Simulation summary

Task: estimate the r²SCAN result for TiSi2 (Fddd) (C54 structure, axes b < a < c, in shear on (011) along [0-11], other stresses relaxed).
Answer: volumetric strain at a shear strain of 21% 1.2 %, volumetric strain at a shear strain of 24.5% 1.8 %, volumetric strain at a shear strain of 26.2% 2.2 % and volumetric strain at a shear strain of 28% 2.5 %

Task: estimate the r²SCAN result for an ordered alloy with C on 1 of 32 Si sites in Si (Fd-3m) (neutral Si31C cell of symmetry I-43m, in tension along [111], other stresses relaxed) (remark: past the peak, where the crystal may have given way).
Answer: volume change at 13.1% tensile strain 10.0 %

Q: What does r²SCAN give for an ordered alloy formed by replacing 1 out of every 8 Ge atoms with Sn in germanium (#227) (electrically neutral P-43m cell of Ge7Sn, tensile test along [111], fully relaxed apart from the imposed strain)?
A: The volume change at 15% tensile strain is 11.8 %, the volume change at 17.5% tensile strain is 13.7 % and the volume change at 20% tensile strain is 15.4 %.